pristine GaAs(110), surface As atom (bonded to 3 Ga, and to Ru of the adsorbate; 0.1 Å below the adsorbate-free surface's top heavy atom) beside intact adsorbed RuO4, surface concentration Γ = 0.74 nm⁻² / HSE06 ΔSCF on r2SCAN+rVV10 geometries (remark: its lab check passed, but had no case like this; partly dissociated, with a bond stretched by over 18%; its calibration, in a metal, may not carry over; a bond of the surface opens) / As 3d5/2 binding energy (referenced to the vacuum level of the adsorbate-free surface, calibrated to one measured line) 46.33 eV